First-principles data

When Ba2RuH6 (space group Fm-3m, cubic) is calculated with PBEsol (remark: without LO-TO splitting), the top zone-centre optical mode is 1733 1/cm.
When Mg2In2O5 (space group R3m) (+3% uniaxial strain along [0001]) is calculated with r²SCAN, the min. optical phonon freq. at Γ (imag. as negative) is 64.69 1/cm, the average electronic part of the relative permittivity is 3.661, the zero-frequency electronic refractive index (directional average) is 1.913 and the Δn (ne − no) is -0.050.
We ran SCAN on ZrZnAl2 (space group P4/mmm) (remark: doubtful: it includes the strain energy of another functional's geometry) and found that its ΔEf is -0.54 eV per atom.
When Ag2Cu2TiS4 (space group I-42m) is calculated with PBE0, the min. optical phonon freq. at Γ (imag. as negative) is 49.81 1/cm.
We ran PBEsol on Ca4AsSbO (space group I4mm, tetragonal) (+1.6% equibiaxial strain in (100)) and found that its theoretical band gap is 0.98 eV.
We ran HSE06 on Ca2PtAu (space group Amm2, orthorhombic) and found that its min. optical phonon freq. at Γ (imag. as negative) is 65.56 1/cm.
When Na2InScS4 (space group P-3m1, trigonal) is calculated with r²SCAN-L, the hole effective mass (harmonic mean over directions) is 0.674 m_e.
When MgAg2SnS4 (space group P-42m) is calculated with LDA, the ΔEf is -0.60 eV per atom.
We ran r²SCAN on YZrB4 (space group P6/mmm, hexagonal) ((1,1) superlattice) and found that its theoretical band gap is 0.00 eV.
When BaBi2O6 (space group P-31m, trigonal) (with the lattice vectors of SrBi2O6) is calculated with HSE06, the theoretical direct band gap is 2.960 eV. As measured, unstrained BaBi2O6 (P-31m) has an optical gap of 2.6 eV (diffuse reflectance).
When InGaTe3 (space group Cmc21, orthorhombic) is calculated with LDA, the mean atomic volume is 30.9 A^3/atom.
When CaPtGa (space group P63/mmc) is calculated with r²SCAN, the ΔEf is -0.93 eV per atom.
We ran BEEF-vdW on Be2Cd2ZnHgS6 (space group Cm, monoclinic) (under +2.25% shear between [100] and [010]) and found that its ΔE vs. the undeformed cell is 0.551 meV per atom and its shear stress τ is 0.365 GPa.
We ran PBEsol+DMFT on vanadium diphosphide (VP2) (space group P6/mmm, hexagonal) and found that its largest persistent d-electron local moment in the paramagnet is 0.458 μ_B, its maximum instantaneous local moment of a d shell is 1.923 μ_B and its effective mass enhancement is 1.349.
We ran mBEEF on In6NP4As (space group R3, rhombohedral) (remark: doubtful: it includes the strain energy of another functional's geometry) and found that its ΔEf is -0.20 eV per atom.
When Mn2CoGe (space group F-43m) (+3% shear strain between [110] and [001]) is calculated with MACE-MPA-0 (machine-learned potential), the ΔE vs. the undeformed cell is 4.708 meV per atom and the shear stress τ is 4.232 GPa.
We ran PBEsol on Si5CGe4 (space group I-4m2, tetragonal) (P = 3 GPa) and found that its electronic DOS in a window of about ±0.2 eV centered on the Fermi energy is 0.090 states/eV per atom.
We ran PBEsol on LuInC3N6 (space group R3c, rhombohedral) and found that its hole effective mass (harmonic mean over directions) is 1.302 m_e, its modulus of rigidity (Hill average) is 27.16 GPa, its polycrystalline Young's modulus (Hill) is 73.16 GPa, its ω_max(Γ) of the simulation cell is 2230 1/cm, its Lu2C3N6–In2C3N6 mixing energy (R-3c endmembers as reference) is 8.614 meV per atom and its isotropic Poisson ratio (VRH) is 0.347.
When Mo2VSi6 (space group C222, orthorhombic) is calculated with HSE06, the electronic DOS in a window of about ±0.2 eV centered on the Fermi energy is 0.235 states/eV per atom.
When PbGe2Br6 (space group C2/m, monoclinic) is calculated with HSE06, the theoretical direct band gap is 3.036 eV.
We ran r²SCAN on Zn2Cd3Te5 (space group I-4m2, tetragonal) (remark: doubtful) and found that its static relative permittivity is 10.8.
We ran r²SCAN on LaLuNb2O8 (space group Cm, monoclinic) and found that its static relative permittivity is 52.8.
We ran DD-RSH-CAM on Na2BeGeSe3S (space group P1, triclinic) (-1.5% equibiaxial strain in (001)) and found that its theoretical direct band gap is 3.865 eV.
When Ti2As (space group P4/nmm) is calculated with LDA, the electronic DOS in a window of about ±0.2 eV centered on the Fermi energy is 0.664 states/eV per atom.